{"formula": "monoclinic Na₂MgSnSe₄", "sg": "C2/c, #15", "xc": "r²SCAN+rVV10", "density [g/cm³]": 4.54, "energy above competing phases [meV/atom]": -9, "cohesive energy [eV/atom]": 3.38}
{"formula": "cubic LiFeCoGe", "sg": "F4̄3m, #216", "case": "no spin", "xc": "DFT (r2SCAN)", "density [g/cm³]": 7.49, "cohesive energy [eV/atom]": 3.53, "states at Fermi level [per eV per atom]": 1.50}
{"formula": "trigonal ScTi₃Fe₈", "sg": "P3m1, #156", "xc": "DFT (r2SCAN)", "density [g/cm³]": 6.43, "energy above competing phases [meV/atom]": 11, "cohesive energy [eV/atom]": 4.82, "states at Fermi level [per eV per atom]": 0.45}
{"formula": "trigonal Mn₃W₂Br₁₂", "sg": "P3, #143", "xc": "r²SCAN+U+rVV10", "density [g/cm³]": 5.20, "energy above competing phases [meV/atom]": 55}
{"formula": "rhombohedral LaGdAl₂O₆", "sg": "R32, #155", "xc": "DFT (r2SCAN)", "density [g/cm³]": 6.97, "energy above competing phases [meV/atom]": 16, "cohesive energy [eV/atom]": 6.80}
{"formula": "orthorhombic (NS₂F₂)(BF₄)", "sg": "Imm2, #44", "xc": "r²SCAN+D4", "density [g/cm³]": 2.22, "energy above competing phases [meV/atom]": 110}
{"formula": "rock salt MnO", "measured": "density = 5.36 g/cm³ (manganosite), cohesive energy = 915.1 kJ/mol (enthalpy of atomisation at 298 K)", "xc": "DFT (r2SCAN)", "density [g/cm³]": 5.48, "cohesive energy [eV/atom]": 4.91}
{"formula": "triclinic CsSn₂BS₆", "sg": "P1, #1", "xc": "DFT (r2SCAN)", "density [g/cm³]": 3.63, "energy above competing phases [meV/atom]": 23, "cohesive energy [eV/atom]": 3.80}
{"formula": "BaHgSn", "sg": "P63/mmc", "xc": "DFT (r2SCAN)", "density [g/cm³]": 7.39, "states at Fermi level [per eV per atom]": 0.09}
{"formula": "hexagonal CsNaSe", "sg": "P6₃/mmc, #194", "xc": "r²SCAN+rVV10", "density [g/cm³]": 3.74, "energy above competing phases [meV/atom]": 76, "cohesive energy [eV/atom]": 2.80}
{"formula": "hexagonal NaCaCd₃Tl", "sg": "P6₃mc, #186", "xc": "DFT (r2SCAN)", "density [g/cm³]": 6.58, "cohesive energy [eV/atom]": 1.65, "states at Fermi level [per eV per atom]": 0.33}
{"formula": "triclinic Sr₁₄(O₂)₁₅", "sg": "P1̄, #2", "xc": "DFT (r2SCAN)", "density [g/cm³]": 4.39, "energy above competing phases [meV/atom]": 28, "cohesive energy [eV/atom]": 4.48}
{"formula": "monoclinic NbCo₂B", "sg": "P2₁/c, #14", "xc": "DFT (r2SCAN)", "density [g/cm³]": 8.54, "energy above competing phases [meV/atom]": 47, "cohesive energy [eV/atom]": 5.90, "states at Fermi level [per eV per atom]": 0.45}
{"formula": "schafarzikite-type ZnSb₂O₄", "case": "no spin", "xc": "r²SCAN+U", "density [g/cm³]": 5.69}
{"formula": "cubic Sr₂OsH₆", "sg": "Fm3̄m, #225", "xc": "DFT (PBE)", "density [g/cm³]": 5.51, "energy above competing phases [meV/atom]": -213, "cohesive energy [eV/atom]": 3.38}
{"formula": "cubic Rb₂SnH₆", "sg": "Fm3̄m, #225", "xc": "DFT (r2SCAN)", "density [g/cm³]": 3.15, "cohesive energy [eV/atom]": 2.15}